At the r2SCAN+rVV10 level, Sr2TeBr2 (#166) shows a κ_L along the highest-κ direction at room temperature (r2SCAN, BTE) of 3.10 W/m-K.
At the r2SCAN+rVV10 level, SiTeS (#2) (temperature: 300) shows a κ_L along the highest-κ direction at room temperature (r2SCAN, BTE) of 7.79 W/m-K, an isotope-pure κ_ph at room temperature, averaged over directions (BTE, r2SCAN) of 3.45 W/m-K, a four-phonon (4ph) share of scattering among the phonons responsible for heat transport at room temperature from the Peierls–Boltzmann equation in r2SCAN of 22.1 %, a thermal-conductivity-weighted median phonon mean free path at room temperature from r2SCAN BTE calculations of 19.3 nm, a κ_lat along the a axis at room temperature from the phonon Boltzmann equation in r2SCAN of 2.71 W/m-K and a r2SCAN lattice thermal conductivity κ_L in the b direction at room temperature from the phonon Boltzmann equation of 7.79 W/m-K.
At the r2SCAN level, ZrSiO4 (I41/amd) shows a κ_L along the highest-κ direction at room temperature (r2SCAN, BTE) of 24.15 W/m-K.
According to r2SCAN, stannite silver zinc tin sulfide has a κ_L along the highest-κ direction at room temperature (r2SCAN, BTE) of 1.59 W/m-K.
At the r2SCAN level, BiInO4 (#14) shows a κ_L along the highest-κ direction at room temperature (r2SCAN, BTE) of 16.88 W/m-K.
At the r2SCAN level, Mg3MnTe4 (#25) (temperature: 300) (remark: without scattering by spins) shows a κ_L along the highest-κ direction at room temperature (r2SCAN, BTE) of 12.99 W/m-K, an isotope-pure κ_ph at room temperature, averaged over directions (BTE, r2SCAN) of 13.15 W/m-K, a κ_lat along the a axis at room temperature from the phonon Boltzmann equation in r2SCAN of 12.86 W/m-K, a r2SCAN lattice thermal conductivity κ_L in the b direction at room temperature from the phonon Boltzmann equation of 12.26 W/m-K and a c-axis lattice thermal conductivity at room temperature from the Boltzmann transport equation with r2SCAN of 12.99 W/m-K.
According to r2SCAN+rVV10, MgCd2ZnSe4 (#82) has a κ_L along the highest-κ direction at room temperature (r2SCAN, BTE) of 5.21 W/m-K.
According to r2SCAN, Nd3GaO6 (#36) has a κ_L along the highest-κ direction at room temperature (r2SCAN, BTE) of 5.80 W/m-K.
At the r2SCAN level, Mg2SeS (#115) (temperature: 300, grain: 1) shows a κ_L along the highest-κ direction at room temperature (r2SCAN, BTE) of 22.04 W/m-K, an isotope-pure κ_ph at room temperature, averaged over directions (BTE, r2SCAN) of 21.84 W/m-K, a four-phonon (4ph) share of scattering among the phonons responsible for heat transport at room temperature from the Peierls–Boltzmann equation in r2SCAN of 10.4 %, a thermal-conductivity-weighted median phonon mean free path at room temperature from r2SCAN BTE calculations of 99.5 nm, a κ_lat along the a axis at room temperature from the phonon Boltzmann equation in r2SCAN of 22.04 W/m-K and a r2SCAN lattice thermal conductivity κ_L in the b direction at room temperature from the phonon Boltzmann equation of 22.04 W/m-K.
At the r2SCAN level, Ag2GaAlO4 (#12) (temperature: 300) shows a κ_L along the highest-κ direction at room temperature (r2SCAN, BTE) of 31.81 W/m-K, an isotope-pure κ_ph at room temperature, averaged over directions (BTE, r2SCAN) of 24.50 W/m-K, a four-phonon (4ph) share of scattering among the phonons responsible for heat transport at room temperature from the Peierls–Boltzmann equation in r2SCAN of 16.6 %, a thermal-conductivity-weighted median phonon mean free path at room temperature from r2SCAN BTE calculations of 56.4 nm, a κ_lat along the a axis at room temperature from the phonon Boltzmann equation in r2SCAN of 31.11 W/m-K and a r2SCAN lattice thermal conductivity κ_L in the b direction at room temperature from the phonon Boltzmann equation of 23.19 W/m-K.
At the r2SCAN level, HfSi2O6 (#15) shows a κ_L along the highest-κ direction at room temperature (r2SCAN, BTE) of 13.75 W/m-K.
According to r2SCAN, CuHg2InS4 (#82) (temperature: 300) (remark: without scattering by electrons) has a κ_L along the highest-κ direction at room temperature (r2SCAN, BTE) of 1.11 W/m-K, an isotope-pure κ_ph at room temperature, averaged over directions (BTE, r2SCAN) of 1.03 W/m-K, a κ_lat along the a axis at room temperature from the phonon Boltzmann equation in r2SCAN of 0.98 W/m-K, a r2SCAN lattice thermal conductivity κ_L in the b direction at room temperature from the phonon Boltzmann equation of 0.98 W/m-K and a c-axis lattice thermal conductivity at room temperature from the Boltzmann transport equation with r2SCAN of 1.11 W/m-K.